First-principles data

According to r2SCAN+rVV10, the neutral Te vacancy (VTe) in In₄Te₃ (tetraindium tritelluride) (space group Pnnm) (Te-rich chemical potentials) has a formation energy E_f of 2.0 eV. According to r2SCAN, Sc₂N (space group R-3m) has a K0 of 106 GPa. At the LDA level, a dilute Ag impurity in Hf₄N₅ (space group I4/m) shows a ΔH_sol(Ag) of 2.57 eV, an enthalpy of solution of Ag at saturation of 2.57 eV and a relaxation volume of the Ag solute of 6.3 Å3. According to PBEsol, La₆Rh₃Pd (space group P2₁/m) has a Wulff-averaged surface energy of 0.77 J m-2, a relative area of the most exposed facet family in the Wulff construction of 26 %, a degree of flatness of the equilibrium particle shape of 1.278, a particle elongation (Gibbs–Wulff construction) of 1.12, a degree of sphericity of the equilibrium crystal habit of 0.91 and an E_form (5 nm NP) of -0.393 eV atom⁻¹. According to r2SCAN+rVV10, against HSE06's band edges, interstitial Ni in In2AsP (space group P-4m2) has a donor ionization energy ΔED from the conduction band edge of 0.35 eV and an ionisation energy of the defect's deepest level with respect to the closer band edge of 0.35 eV. At the r2SCAN level, Sc₄SbTe₃(10-12) surface (space group P6₃/mmc) shows a vacuum work function of 3.4 eV. At the a fit to the RPA's screening (on r2SCAN's bands) level, AlAsO₃ (aluminum arsenite) (space group R-3) shows a range-separation parameter μ of 1.35 Å⁻¹. According to PBEsol, MgZnGe (space group P4/nmm) has a G of 17 GPa and an E of 48 GPa. At the r2SCAN level, ZnCo3Fe8O16 (space group P1) shows a theoretical density of 5.37 g/cm3, an energy above the convex hull of competing phases of -3 meV per atom and a cohesion energy of 5.10 eV atom⁻¹. According to r2SCAN, the (0001) surface of Ca2InN (space group P63/mmc) has a surface energy per unit area of 0.7 J m-2. At the r2SCAN level, B3 magnesium telluride shows a G of 14 GPa and an E of 36 GPa. According to r2SCAN, the (0001) surface of BaZr(BO3)2 (space group R-3c) (remark: about 2.8 eV more on a face of like energy) has a semilocal EA of -0.46 eV and a semi-local DFT ionization potential (IP) of 4.40 eV.